Calculated properties

Compound	Space group	System	Theory	Volume [Å³ per atom]
hafnium zirconium niobium oxide HfZr2Nb2O10	R-3m, No. 166	-	MACE-MPA-0 (machine-learned potential)	11
cadmium zinc telluride Cd3ZnTe4	P-43m, No. 215	-	DFT-PBEsol	33
GaAl2BN4	P-6m2, No. 187	at 4 GPa	MACE-MPA-0+D3(BJ) (machine-learned potential)	10
indium aluminum selenide InAlSe3	Cm, No. 8	-	SCAN	24